When the reaction O-H* + RuO4 → O-RuO3(OH)* on methylated amorphous SiO2 as a model for SiOCH, with 2.8 Si–CH3 nm⁻² and 1.4 OH nm⁻² (1.45 nm² cell, gas at 10 Pa) is calculated with transition-state theory on ωB97M-V//r²SCAN+rVV10 (remark: r2SCAN+rVV10 missed its lab check on sticking probabilities; a lower, reacted state exists; one patch of a glass that a learned potential made; the slab may have a lower form; with estimated vibrations), the log10 k_fwd (k_fwd in s⁻¹, adsorbed reactant) at 250 °C is -2.6.
We ran transition-state theory on ωB97M-V//r²SCAN+rVV10 on the reaction Mo(cht)(CO)3 → Mo(cht)(CO)2* + CO (Mo(cht)(CO)3 = tricarbonyl(cycloheptatriene)molybdenum) at a full inhibitor layer of acetic acid (bound by AcOH + OH* → C2H3O2* + H2O; 5.4 per nm²) on amorphous Al2O3 with 7.2 OH/nm² (1.11 nm² cell, gas at 10 Pa) (remark: not checked against measurements; a surface atom is drawn up, over an unknown barrier; from a constrained structure, not a true saddle; one patch of a glass that a learned potential made; the reference layer relaxed to a lower form; the slab has a lower form; with estimated vibrations) and found that its log10 k_fwd (k_fwd in s⁻¹, adsorbed reactant) at 250 °C is -21.3.
We ran transition-state theory on rev-vdW-DF2//r²SCAN+rVV10 on the reaction N-H* + HfCl4 → N-HfCl3* + HCl at a full inhibitor layer of trichloro(propyl)silane (bound by Si(nPr)Cl3 + H* → SiC3H7Cl2* + HCl; 2.6 per nm²), less one molecule per cell, on amorphous Si3N4 with 4.3 NH2 and 4.3 NH per nm² (1.16 nm² cell, gas at 10 Pa) (remark: not checked against measurements; an unconfirmed saddle; its edge-sharing tetrahedra may be unusually reactive; one patch of a glass that a learned potential made; the slab has a lower form; with estimated vibrations) and found that its log10 k_fwd (k_fwd in s⁻¹, adsorbed reactant) at 250 °C is -2.4.
When the reaction O-H* + Hf(MeCp)2Me(OMe) → O-Hf(MeCp)2Me* + MeOH (Hf(MeCp)2Me(OMe) = methoxo(methyl)bis(methylcyclopentadienyl)hafnium) at a full inhibitor layer of butylphosphonic acid (bound by BuPO3H2 + OH* → PC4H10O3* + H2O; 3.3 per nm²), less one molecule per cell, on amorphous HfO2 with 6.7 OH/nm² (1.19 nm² cell, gas at 10 Pa) is calculated with transition-state theory on rev-vdW-DF2//r²SCAN+rVV10 (remark: not checked against measurements; from a constrained structure, not a true saddle; one patch of a glass that a learned potential made; with estimated vibrations), the log10 k_fwd (k_fwd in s⁻¹, adsorbed reactant) at 250 °C is 0.6.